Computed values

Q: What does rVV10 give for monoclinic ZrTaSn2Se8 [P2/m]?
A: The cell volume per atom is 27 Å³/atom.

Q: What does LDA give for monoclinic AgZnGaS3 [Cm] (remark: doubtful: it includes the strain energy of another functional's geometry)?
A: The ΔE_f is -0.7 eV per atom.

Q: What does PBEsol give for a (010)-oriented surface of monoclinic Zn5SeTe4 [Cm] (slab thickness = 8.5 Å)?
A: The calculated band gap is 1.8 eV.

Q: What does HSE12s+SOC give for the (110) surface of Nb2VW [Fm-3m] (6.7 Å film)?
A: The density of states N(E) averaged over approximately E_F ± 0.2 eV is 0.882 states/eV per atom.